Calculated properties

When HfTiSi4 (space group P21/m) is calculated with DFT-PBEsol, the mean distance from Ti to its 10 nearest neighbours is 2.689 Å.